First-principles data

When a neutral O atom on As's site in bare GaAs(111)A(2×2) slab (1.66 nm² cell) is calculated with RPBE//r2SCAN+rVV10 (remark: r2SCAN+rVV10 missed its lab check; includes a rearrangement of the surface), the ΔE_seg(6→2, 3-fold site), negative = favourable is -1.03 eV and the ΔE(6→4), negative when favorable is -0.03 eV.